Formula; Symmetry; Case; Method; Remark; Energy of formation [eV]
GaAlPSb; Pm; neutral Sb-on-P antisite (site 3 of 3), 24-atom cell, from the pure elements; DFT (PBEsol); -; 1.00
Mg₂Cd₂Zn₃O₇; R3m; neutral Cd vacancy (site 2 of 2), 42-atom cell, from the pure elements; OFR2; doubtful: it includes the strain energy of another functional's geometry; 4.53
Pd12AuIn3; P4/mmm; neutral In vacancy (site 1 of 2), 32-atom cell, from the pure elements; DFT-LDA; doubtful: it includes the strain energy of another functional's geometry; 4.07
Y₅C; R-3m; neutral Y vacancy (site 3 of 3), 24-atom cell, Y-rich; hybrid DFT (HSE06); doubtful: it includes the strain energy of another functional's geometry; 2.06
Cd₃Hg₂Te₅; Cm; neutral Cd-on-Hg antisite, 30-atom cell, from the pure elements; PET-OMat-S+D3(BJ) (machine-learned potential); -; -0.54
Cd₄Zn₃S₆Se; R3m; neutral S vacancy (site 6 of 6), 42-atom cell, from the pure elements; r2SCAN+D4; doubtful: it includes the strain energy of another functional's geometry; 3.22
La₂ScPdO₆; C2/m; neutral interstitial H atom, 30-atom cell, from the pure elements; hybrid DFT (HSE06); doubtful: it includes the strain energy of another functional's geometry; -1.00
Sc₂ZrGaN; P4/mmm; neutral native N interstitial, 40-atom cell, from the pure elements; DFT (r2SCAN); -; -1.76